Computed values

Calculations on Mg14ZrBi (space group P-6m2) with r2SCAN yield a Fermi-level DOS projected onto Zr 4d orbitals (per eV per Zr atom) of 1.52, a Fermi-level DOS projected onto Bi 6s orbitals (per eV per Bi atom) of 0.017 and a Fermi-level DOS projected onto Bi 6p orbitals (per eV per Bi atom) of 0.40.
With r2SCAN, we obtain for CaAg4Sb2 (space group R-3m, rhombohedral) a Fermi-level DOS projected onto Ca 3d orbitals (per eV per Ca atom) of 0.17, a Fermi-level DOS projected onto Ag 4d orbitals (per eV per Ag atom) of 0.018, a Fermi-level DOS projected onto Sb 5s orbitals (per eV per Sb atom) of 0.007 and a Fermi-level DOS projected onto Sb 5p orbitals (per eV per Sb atom) of 0.17.